## TiMo2ReS8 (space group P3m1)
DFT (PBEsol) results
remark: doubtful
density of states within about 0.4 eV of the Fermi level: 0.307 states/eV per atom
spin polarisation near the Fermi level: 9.86 %

## β1-AlCu3
DFT (PBEsol) results
formation energy: -0.2 eV per atom
measured: AlCu3 (phase not stated): formation enthalpy = -16.8 kcal/mol (298 K)

## zirconium hafnium oxide (ZrHfO4) (space group P-4m2, #115)
HSE06@PBE results
calculated band gap: 6.3 eV

## GdAlO3 (space group Pm-3m)
DFT (PBEsol) results
largest spin moment on one atom: 6.903 μB
measured: GdAlO3 (Pnma): ordered moment = 6.1 μB (for Gd, below 0.83 of the Néel temperature, neutron diffraction)

## cadmium zinc oxide (CdZn2O3) (space group P3m1, #156)
DFT (r2SCAN) results
hole mass (harmonic mean over directions): 0.483 m_e

## pyrochlore La2Ti2O7 (space group Fd-3m)
DFT (PBEsol) results
calculated smallest direct gap: 2.938 eV
measured: La2Ti2O7 (P21): optical gap = 4.0 eV

## BaMg4Si3 (space group P4/mmm)
DFT (PBE) results
formation energy: -0.3 eV per atom

## Ti-Mn-Sn compound Ti3Mn3Sn2 (space group P-6m2, #187), +1% uniaxial strain along [0001]
DFT (PBE) results
remark: doubtful
mean transverse strain: -0.248 %